{"compound": "Cl2Ni", "space_group": "P63mc, hexagonal", "method": "r2SCAN+U", "remark": "the magnetic order is undecided", "net moment [μB/atom]": 0.0}